{"compound": "alpha-VSr2O4", "method": "DFT-PBE", "density of states within about 0.2 eV of the Fermi energy [states/eV per atom]": 0.316, "spin polarisation near the Fermi level [%]": 82.54, "largest atomic spin magnetic moment [Bohr magnetons]": 0.748}
{"compound": "ZnCdAl", "space_group": "P4mm", "system": "-1% uniaxial strain along [110]", "method": "DFT-PBEsol", "density of states within about 0.2 eV of the Fermi energy [states/eV per atom]": 0.277, "⟨vF⟩ [10⁵ m/s]": 10.45, "E(ε) − E(0) [meV per atom]": 0.710, "stress along the uniaxial loading direction (positive for tension) [GPa]": -0.971}